Simulation summary

Ag4CuIn intermetallic in Cm, no. 8, neutral In vacancy (13-fold site), 36-site supercell | DFT-r2SCAN | avg. 1NN radial relaxation around the defect (+ outward, − inward) -0.086 Å | maximum host-atom displacement Δr_max 0.267 Å
Zr6Pb2O in P4/mnc, neutral Pb vacancy, 36-atom cell | DFT-r2SCAN | avg. 1NN radial relaxation around the defect (+ outward, − inward) -0.022 Å | maximum host-atom displacement Δr_max 0.107 Å